Compound	Symmetry	Theory	Volume per atom [Å³/atom]
rhombohedral lanthanum palladium oxide La3PdO6	R-3	r2SCAN meta-GGA	15.5
orthorhombic intermetallic SrMg4Cu	Pmma	r2SCAN meta-GGA	24.7
hexagonal tantalum niobium boride Ta2NbB6	P6/mmm	r2SCAN meta-GGA	9.2
TlRa2Cu2CmO7	Pmm2	r2SCAN meta-GGA	15.4
triclinic ruthenium tungsten selenide RuW2Se4	P-1	r2SCAN meta-GGA	21.8
orthorhombic thallium silver copper sulfide Tl2AgCuS2	Ibam	r2SCAN+rVV10	21.8
orthorhombic intermetallic Cr6NiIr5	Immm	r2SCAN meta-GGA	13.3
RaZnCm2S5	I4/mcm	r2SCAN meta-GGA	23.5
hexagonal lanthanum iridium indium germanide La3IrIn3Ge2	P-62m	r2SCAN meta-GGA	24.6
hexagonal intermetallic Sr2Ca6La	P-6m2	r2SCAN meta-GGA	45.8
FrGdHgS3	Cmcm	r2SCAN+rVV10	29.1
orthorhombic intermetallic CaLa3Mg4	Pmmm	r2SCAN meta-GGA	31.6
rhombohedral intermetallic Ag2Zn3	R-3m	r2SCAN meta-GGA	15.5
rhombohedral sodium thallium fluoride NaTl2F7	R-3m	r2SCAN meta-GGA	13.8
tetragonal hafnium zirconium titanium phosphide HfZrTi2P2	I4mm	r2SCAN meta-GGA	16.2
orthorhombic lanthanum iron palladium germanide La2FePdGe4	Amm2	r2SCAN meta-GGA	20.7